Compound & System & Method & Remark & Result \\
\hline
OH-terminated α-cristobalite SiO2(101) with 4.9 single Si-OH groups per nm² & band of the Si-H stretch of SiH3 bonded to O (2 modes per cell) at the reacting site after the step Hf-O-H* + SiH3(NiPr2) → Hf-O-SiH3* + HNiPr2 (earlier: HfCl4 binds at O-H and loses Cl as HCl, then H2O replaces the grafted group's Cl with OH, releasing HCl (three times)), supercell cross-section 1.6 nm² & r2SCAN+rVV10 & the product may have lower forms & mean length of the bonds involved in the stretch 1.482 angstrom; k_∥ (Cartesian, interatomic, along the bond) 16.7 eV/Å² \\
otherwise H-saturated Si(110) surface & band of the Si-H stretch of SiH bonded to three Si (2 modes per cell) at the reacting site before the step SiH3* → SiH* + H2(g) (at two bonded surface atoms (Ge-SiH3 and Ge-H)), supercell cross-section 1.3 nm² & PBEsol & - & mean length of the bonds involved in the stretch 1.508 angstrom \\